An O atom (bonded to 2 In and 1 Ga at 1.83 to 2.11 Å) in low-density amorphous InGaZnO₄ (5.53 g/cm³) (defect-free, quenched sample 2) was studied in LAK on r2SCAN geometries (remark: such values missed their lab check; a learned potential made the glass), where its quadrupole coupling C_Q of ¹⁷O equals 5.00 MHz.